Relaxed structures from a DFT study of the aqueous cleavage of the Si-N bond of SiF3-NHSi(CH3)3 (a cluster model of SiCN) by F⁻; 3 further explicit waters

They can include metastable forms and fragments. Learned potentials proposed many of the starting structures.

The reactants' complex (3 C, 4 F, 16 H, 1 N, 3 O and 2 Si atoms, charge -1, singlet), relaxed in B3LYP-D4 in a continuum of water:
29
pbc="F F F"
C 0.449 -1.189 -1.882
Si 1.3 -0.232 -0.524
C 2.772 -1.166 0.144
C 1.797 1.46 -1.134
N 0.162 -0.042 0.81
Si 0.21 -0.647 2.345
F 0.252 -2.243 2.472
F 1.484 -0.193 3.198
F -1.062 -0.204 3.205
F -2.368 0.855 0.058
O -1.936 1.932 -2.277
O -2.753 -1.747 0.056
O -2.738 2.229 2.251
H 0.138 -2.185 -1.525
H 1.119 -1.326 -2.747
H -0.45 -0.655 -2.23
H 3.27 -0.613 0.957
H 2.486 -2.161 0.525
H 3.512 -1.317 -0.659
H 2.489 1.38 -1.988
H 0.914 2.031 -1.464
H 2.297 2.034 -0.337
H -0.757 0.362 0.536
H -2.086 1.515 -1.386
H -1.092 1.565 -2.578
H -1.888 -2.094 -0.207
H -2.631 -0.762 0.046
H -2.281 1.7 2.922
H -2.61 1.713 1.411

The products' complex (3 C, 4 F, 16 H, 1 N, 3 O and 2 Si atoms, charge -1, singlet), relaxed in B3LYP-D4 in a continuum of water:
29
pbc="F F F"
C -2.165 -2.856 0.761
Si -1.068 -1.502 0.076
C 0.443 -1.304 1.155
C -0.607 -1.875 -1.694
N -1.9 0.056 0.058
Si 0.502 2.855 0.955
F -0.144 4.245 1.551
F -0.433 1.987 2.071
F 1.863 2.265 1.685
F 1.495 3.791 -0.05
O 3.598 0.78 -0.173
O -0.137 2.079 -0.352
O 1.68 1.178 -2.177
H -3.071 -2.983 0.145
H -1.632 -3.822 0.784
H -2.484 -2.621 1.791
H 0.995 -2.257 1.222
H 1.125 -0.541 0.751
H 0.163 -1.004 2.178
H 0.062 -1.102 -2.104
H -1.505 -1.927 -2.333
H -0.089 -2.846 -1.761
H -2.291 0.341 0.958
H 1.933 1.914 -2.754
H 3.164 1.242 0.564
H -0.803 1.333 -0.179
H 2.969 0.897 -0.921
H -2.65 0.126 -0.632
H 0.986 1.55 -1.576

An intermediate (3 C, 4 F, 16 H, 1 N, 3 O and 2 Si atoms, charge -1, singlet), relaxed in B3LYP-D4 in a continuum of water:
29
pbc="F F F"
C 0.003 -0.552 2.933
Si 0.008 0.479 1.37
C -0.373 2.261 1.795
C 1.68 0.353 0.545
N -1.257 -0.221 0.357
Si -2.057 0.45 -1.016
F -3.016 1.782 -0.932
F -1.891 -0.176 -2.529
F -0.723 1.48 -1.352
F -3.427 -0.536 -0.79
O 1.228 0.88 -3.251
O 0.069 -2.548 -0.741
O 1.892 -1.763 -2.63
H 0.774 -0.194 3.636
H -0.972 -0.497 3.445
H 0.213 -1.612 2.712
H -0.379 2.897 0.897
H -1.36 2.344 2.28
H 0.382 2.661 2.493
H 1.699 0.887 -0.416
H 2.453 0.793 1.198
H 1.953 -0.698 0.36
H -1.875 -0.834 0.891
H 1.477 -0.047 -3.033
H 0.54 1.102 -2.594
H -0.638 -3.096 -1.115
H -0.391 -1.748 -0.386
H 1.24 -2.058 -1.945
H 2.75 -1.788 -2.18

An intermediate (3 C, 4 F, 16 H, 1 N, 3 O and 2 Si atoms, charge -1, singlet), relaxed in B3LYP-D4 in a continuum of water:
29
pbc="F F F"
C 1.523 0.185 -1.37
Si 1.583 0.656 0.427
C 2.605 2.202 0.657
C 2.188 -0.691 1.556
N -0.095 1.119 0.964
Si -1.651 -0.085 0.864
F -3.032 -1.113 0.892
F -2.601 1.229 1.412
F -0.674 -1.357 0.33
F -1.306 -0.504 2.484
O -1.899 0.389 -0.8
O -1.739 -1.325 -2.828
O -3.312 -2.964 -1.152
H 1.035 0.974 -1.965
H 0.979 -0.756 -1.527
H 2.551 0.064 -1.75
H 3.652 2.014 0.367
H 2.599 2.533 1.708
H 2.225 3.029 0.034
H 3.247 -0.907 1.34
H 1.608 -1.617 1.43
H 2.118 -0.375 2.61
H -2.602 1.044 -0.9
H -0.812 -1.598 -2.881
H -1.767 -0.663 -2.078
H -0.371 1.962 0.448
H -0.04 1.428 1.941
H -2.762 -2.513 -1.829
H -3.251 -2.36 -0.385

An intermediate (3 C, 4 F, 16 H, 1 N, 3 O and 2 Si atoms, charge -1, singlet), relaxed in B3LYP-D4 in a continuum of water:
29
pbc="F F F"
C -1.135 -0.998 -2.335
Si -0.09 0.327 -1.51
C -0.579 1.987 -2.235
C 1.718 -0.009 -1.867
N -0.396 0.183 0.203
Si 0.078 1.325 1.506
F -1.141 2.467 1.268
F 0.698 2.195 2.835
F -0.885 0.438 2.641
F 1.19 2.119 0.509
O 1.606 0.083 1.99
O 0.713 -2.233 1.014
O -1.095 -2.221 3.171
H -0.996 -0.985 -3.429
H -2.208 -0.84 -2.132
H -0.867 -2.004 -1.972
H -1.641 2.205 -2.031
H 0.022 2.806 -1.811
H -0.439 1.99 -3.329
H 1.912 0.031 -2.952
H 2.01 -1.01 -1.509
H 2.366 0.731 -1.375
H -1.35 -0.142 0.372
H 0.25 -1.463 0.57
H 1.826 0.11 2.934
H 1.432 -0.87 1.752
H 0.092 -2.47 1.736
H -2.002 -2.5 2.977
H -1.087 -1.252 3.011

An intermediate (3 C, 4 F, 16 H, 1 N, 3 O and 2 Si atoms, charge -1, singlet), relaxed in B3LYP-D4 in a continuum of water:
29
pbc="F F F"
C 1.638 1.35 0.875
Si 1.001 -0.347 1.344
C -0.789 -0.22 1.877
C 2.014 -1.005 2.778
N 1.235 -1.509 0.054
Si 0.749 -1.579 -1.578
F 1.546 -0.761 -2.763
F 1.698 -2.953 -1.911
F -0.586 -2.419 -2.06
F -0.226 1.946 -2.567
O -2.797 2.335 -2.298
O -2.98 -0.154 -1.169
O -0.316 -0.122 -1.411
H 1.065 1.785 0.042
H 2.698 1.301 0.573
H 1.563 2.038 1.735
H -1.208 -1.217 2.096
H -1.414 0.251 1.104
H -0.868 0.389 2.793
H 1.937 -0.332 3.649
H 3.08 -1.089 2.51
H 1.663 -2.003 3.091
H -0.213 0.821 -1.967
H -2.937 3.072 -1.685
H -1.809 2.273 -2.413
H -3.278 -0.101 -0.248
H -3.042 0.772 -1.517
H -1.29 -0.255 -1.245
H 1.867 -2.266 0.312

An intermediate (3 C, 4 F, 16 H, 1 N, 3 O and 2 Si atoms, charge -1, singlet), relaxed in B3LYP-D4 in a continuum of water:
29
pbc="F F F"
C -2.166 0.041 -0.358
Si -1.009 0.682 0.964
C -1.557 0.073 2.647
C -1.024 2.555 0.948
N 0.658 0.231 0.617
Si 1.424 -1.322 0.753
F -0.071 -2.133 0.681
F 2.985 -0.59 0.838
F 1.697 -1.993 2.237
F 3.148 1.284 -2.702
O 1.922 -2.232 -0.582
O 0.396 -1.893 -2.837
O 0.846 0.726 -2.186
H -2.155 -1.058 -0.403
H -3.199 0.366 -0.146
H -1.887 0.429 -1.351
H -0.883 0.446 3.436
H -2.576 0.429 2.876
H -1.562 -1.027 2.695
H -0.343 2.966 1.712
H -0.709 2.946 -0.034
H -2.036 2.939 1.156
H -0.521 -2.145 -2.652
H 2.187 1.038 -2.483
H 0.767 0.589 -1.203
H 1.31 0.993 0.811
H 2.831 -2.039 -0.854
H 0.626 -0.166 -2.557
H 0.899 -2.137 -2.021

An intermediate (3 C, 4 F, 16 H, 1 N, 3 O and 2 Si atoms, charge -1, singlet), relaxed in B3LYP-D4 in a continuum of water:
29
pbc="F F F"
C -2.07 1.313 -0.819
Si -0.57 0.331 -1.328
C -1.041 -1.109 -2.405
C 0.713 1.415 -2.128
N 0.16 -0.266 0.238
Si 1.196 -1.896 0.371
F -0.21 -2.706 0.121
F 2.07 -1.337 -0.904
F 2.041 -3.352 0.283
F 0.877 0.291 3.408
O 1.536 2.024 1.599
O -1.579 -0.164 2.68
O 1.693 -1.614 1.902
H -2.806 0.675 -0.303
H -1.792 2.136 -0.14
H -2.559 1.75 -1.705
H -1.476 -0.72 -3.341
H -0.172 -1.731 -2.668
H -1.794 -1.748 -1.919
H 0.3 1.861 -3.048
H 1.613 0.843 -2.397
H 1.01 2.237 -1.456
H -0.592 -0.332 0.946
H 1.338 1.423 2.37
H -0.67 0.008 3.051
H 0.746 0.514 0.586
H 2.502 2.037 1.53
H -1.827 -1.036 3.019
H 1.362 -0.846 2.456

An intermediate (3 C, 4 F, 16 H, 1 N, 3 O and 2 Si atoms, charge -1, singlet), relaxed in B3LYP-D4 in a continuum of water:
29
pbc="F F F"
C -2.721 1.058 0.275
Si -0.911 1.092 0.698
C 0.056 2.448 -0.126
C -0.678 1.167 2.548
N -0.187 -0.513 0.215
Si -0.057 -1.133 -1.634
F -0.92 0.226 -2.173
F -1.538 -1.957 -1.388
F 0.059 -1.73 -3.221
F 2.512 -2.836 0.55
O 1.478 -0.329 -1.719
O 3.12 -0.174 0.451
O 0.765 -2.652 -1.008
H -3.215 1.949 0.698
H -3.203 0.168 0.711
H -2.884 1.048 -0.811
H -0.075 2.438 -1.217
H -0.282 3.424 0.26
H 1.13 2.351 0.099
H -1.195 0.333 3.051
H 0.391 1.12 2.817
H -1.087 2.11 2.947
H -0.693 -1.247 0.723
H 1.661 -2.731 -0.205
H 3.05 -1.132 0.646
H 0.761 -0.545 0.609
H 2.602 -0.108 -0.388
H 1.923 -0.473 -2.564
H 0.137 -3.371 -0.843

A reactant or product on its own (3 C, 3 F, 10 H, 1 N and 2 Si atoms, singlet), relaxed in B3LYP-D4 in a continuum of water:
19
pbc="F F F"
C 0.979 1.943 -0.224
Si 0.353 0.273 0.319
C -1.317 0.399 1.14
C 1.602 -0.57 1.416
N 0.121 -0.733 -1.123
Si -1.263 -1.39 -1.757
F -0.97 -2.171 -3.116
F -2.409 -0.329 -2.095
F -2.012 -2.435 -0.807
H 1.165 2.593 0.647
H 1.925 1.844 -0.781
H 0.248 2.445 -0.879
H -1.234 1.02 2.047
H -1.697 -0.59 1.446
H -2.065 0.871 0.482
H 2.554 -0.72 0.881
H 1.809 0.04 2.311
H 1.237 -1.556 1.747
H 0.974 -0.933 -1.653
